1. hexagonal Cu₆GaSn [P6̄m2], substitutional Hg on the Ga site, sublattice concentration 1/6: DFT (r2SCAN) density of states within about 0.4 eV of the Fermi level 0.272 states/eV per atom